* AuTl2 [I4/mcm], (101) surface, 4.4 Å film: PBE mean density of states in a window of roughly ±0.2 eV centred on E_F 0.475 states/eV per atom
* PtPdGeSi [P2_1/m]: PBEsol mean density of states in a window of roughly ±0.2 eV centred on E_F 0.279 states/eV per atom